Computed values

Formula  Symmetry  Case  Theory  Result  observed
Pt2SiS6  C2/m, no. 12  -  Boltzmann equation in r2SCAN+rVV10  ratio of coherence conductivity κ_c to total lattice thermal conductivity κ_L at 300 K (BTE with the r2SCAN functional) 0.28 %; ratio of κ_L in the most conductive direction to that in the least conductive at 300 K (Boltzmann transport, r²SCAN) 30.76; r2SCAN BTE phonon thermal conductivity κ_ph in the direction of poorest heat conduction at 300 K 2.07 W/(m K); mean relative spectral width of the phonon modes at 300 K from Boltzmann transport theory at the r²SCAN level 0.46 %; direction-averaged lattice thermal conductivity κ_L at 300 K from dispersion-corrected r2SCAN 36.1 W/(m K)  -
Ta15Ba2O32  R-3, no. 148  -  DFT (r2SCAN)  bulk modulus K 146 GPa  -
GeTe2  I-42d, no. 122  -  r2SCAN's bands fitted to HSE06's (with spin-orbit coupling)  band gap E_g used in the calculation (HSE06 including spin–orbit interaction, overlap counted as negative) 0.61 eV  -
Ru8La3B6  Fmmm, no. 69  -  Meep, on r2SCAN  wire-grid extinction ratio (ER) at λ = 365 nm 34.9 dB; transmittance of the wire-grid polariser at a wavelength of 365 nm 64 %  -
Ra3Sn  Pnma  (011) surface  DFT (r2SCAN)  surface energy per unit area 0.37 J/m²  -
Cs2Pd3Te4  Fmmm  temperature: 300  DFT (r2SCAN)  lattice thermal conductivity along [001] at 300 K obtained by solving the BTE with r2SCAN force constants 0.23 W/(m K)  -
Al3Ca2O6  P6_3mc, no. 186  -  hybrid DFT (HSE06)  E_f -2.95 eV atom⁻¹  -
BeMg4B7  P-6m2, no. 187  -  DFT (r2SCAN)  E_f -0.04 eV atom⁻¹  -
AlGaIn2SiTe4  P-3m1, no. 164  -  strained cells' stresses (r2SCAN+rVV10)  longitudinal elastic modulus (AMSET input) 49 GPa  -
Pt3Sc2Lu  Cmmm, no. 65  -  r2SCAN, with independent particles  optical constant k of the film at 193 nm 2.42; n (film, λ = 193 nm) 1.60; absorber thickness for OD = 3 at λ = 193 nm 44 nm  -
Cu2BaSiTe4  Cc, no. 9  -  r2SCAN+rVV10  E_f -0.59 eV atom⁻¹  -
InSmN2  R-3m, no. 166  -  r2SCAN+rVV10  ρ_calc 8.55 g/cm^3; energy relative to competing phases 81 meV atom⁻¹  -
Rh2PrSbN  Cmcm, no. 63  -  r2SCAN, from the optical spectrum  ħω_p (Drude) 3.00 eV  -
Bi3K2RbS6  P-3m1, no. 164  -  r2SCAN+rVV10  wavenumber of the strongest IR band 140 cm^-1; I_IR of the most intense line 3509 km/mol per formula unit; total integrated infrared absorption intensity per unit volume 19.79 km/mol per Å³; relative contribution of the strongest band to the total infrared intensity 54 %; maximum phonon frequency ω_max at the Gamma point (no NAC) 273 cm^-1  -
Hf4TiO5  P31m  -  r2SCAN+U  bulk modulus K 209 GPa  -
La2Pd2O5  P42/m  -  a photodiode's simulation (drift-diffusion, with HSE06's gap and AMSET on r2SCAN's bands)  bandwidth (BW) as a photodiode 0.70 GHz; bandwidth-efficiency product (BEP) 0.70 GHz; saturation photocurrent density 81.8 A/cm²; quantum efficiency at a wavelength of 248 nm 100 %  -
Sc2NS  R-3m, no. 166  -  DFT (r2SCAN)  electrical resistivity at 300 K 25.7 μΩ·cm  -
FeNi2S3  P-62m, no. 189  -  r2SCAN with the gap of HSE06, with independent particles  optical constant k of the film at 193 nm 1.38; n (film, λ = 193 nm) 2.41  -
TmSbO  P4/nmm, no. 129  -  a learned potential, on a structure that the potential relaxed and DFT didn't  volume after relaxation with a machine-learning interatomic potential instead of DFT 19.50 A^3/atom; E_f (MLIP energy and geometry, not DFT-relaxed) -2.416 eV atom⁻¹; energy relative to competing phases from a machine-learning potential, on a geometry optimized with the potential but not with DFT 58 meV atom⁻¹  -
V2Si3O9  P321, no. 150  -  r2SCAN+U  modulus of elasticity in shear 55 GPa; Young's modulus E 144 GPa  -
Ta7LaO19  P1, no. 1  temperature: 300  DFT (r2SCAN)  maximum directional lattice thermal conductivity at 300 K from the Boltzmann transport equation with r2SCAN 9.06 W/(m K); κ_L (avg., isotopically pure, 300 K, r2SCAN-BTE) 4.56 W/(m K); 4-phonon to total scattering rate ratio for heat-carrying modes (phonon BTE, r2SCAN, 300 K) 7.9 %; phonon mean free path at which the normalized cumulative κ_L reaches 0.5 (BTE with r2SCAN, T = 300 K) 16.2 nm; aa component of the lattice thermal conductivity tensor at 300 K (BTE with r2SCAN force constants) 2.17 W/(m K); b-axis lattice thermal conductivity at 300 K from the Boltzmann transport equation with r2SCAN 9.05 W/(m K)  -
K2I4O11  P1, no. 1  -  hybrid DFT (HSE06)  computed E_g (direct) 4.37 eV; computed fundamental gap including spin–orbit effects 4.28 eV; ρ_calc 3.84 g/cm^3; energy relative to competing phases 23 meV atom⁻¹  -
ZrGeO4  Cmmm, no. 65  wavelength: 193, thickness: 1200, diameter: 40, bias: 3, gap: HSE06, bands: semilocal  a photodiode's simulation (drift-diffusion, with HSE06's gap and AMSET on r2SCAN's bands)  bandwidth (BW) as a photodiode 11.68 GHz; quantum efficiency at a wavelength of 193 nm 100 %; bandwidth-efficiency product (BEP) 11.68 GHz; saturation photocurrent density 2677.2 A/cm²  -
Zn2Ni4CoSi8  I-4m2, no. 119  -  DFT (r2SCAN)  ρ_calc 5.49 g/cm^3; energy relative to competing phases 28 meV atom⁻¹; crystal binding energy relative to isolated atoms 4.60 eV atom⁻¹; DOS at E_F 0.27 per eV per atom  -
Be4V2O9  P-4  -  DFT (r2SCAN)  V/N 10.7 A^3/atom  -
Hg3SeS2  P4_2/mnm, no. 136  -  r2SCAN+rVV10  E_f -0.17 eV atom⁻¹  -
AlB2  P6/mmm  -  DFT (r2SCAN)  E_f -0.05 eV atom⁻¹  formation enthalpy = -16 kcal/mol (298 K)
OsRuRe14  P-6m2, no. 187  -  DFT (r2SCAN)  net magnetization 0.00 μ_B/atom  -
Sc3LaTe6  C2/m, no. 12  temperature: 900, bands: hse06, carriers: electrons, doping: 19  AMSET without the carriers' screening of phonons (r2SCAN's bands fitted to HSE06's, with spin-orbit coupling)  AMSET thermopower at n = 10¹⁹ cm⁻³ and T = 900 K -441 μV K⁻¹; peak n-type thermoelectric power factor S²σ at 900 K from AMSET 15.7 μW/(cm K²); (S²σ)_max along the best-performing axis (n-type, T = 900 K, AMSET) 20.2 μW/(cm K²); AMSET n-type PF_best/PF_worst at 900 K and the optimal doping for the best axis 2.0; peak dimensionless figure of merit for electron carriers at 900 K with an assumed phonon thermal conductivity κ_ph 0.89  -
Sr2HfZrSe2S4  P21/c  -  r2SCANh  V/N 24.6 A^3/atom  -
HfTe  P4/nmm, no. 129  -  r2SCAN+D4  modulus of elasticity in shear 33 GPa; Young's modulus E 81 GPa  -
SnIn2MgN4  Pmn2_1, no. 31  temperature: 300, grain: 20  r2SCAN+rVV10  maximum directional lattice thermal conductivity at 300 K from the Boltzmann transport equation with r2SCAN 48.48 W/(m K); κ_L (avg., isotopically pure, 300 K, r2SCAN-BTE) 48.64 W/(m K); 4-phonon to total scattering rate ratio for heat-carrying modes (phonon BTE, r2SCAN, 300 K) 4.4 %; phonon mean free path at which the normalized cumulative κ_L reaches 0.5 (BTE with r2SCAN, T = 300 K) 336.7 nm; aa component of the lattice thermal conductivity tensor at 300 K (BTE with r2SCAN force constants) 46.18 W/(m K); b-axis lattice thermal conductivity at 300 K from the Boltzmann transport equation with r2SCAN 44.82 W/(m K)  -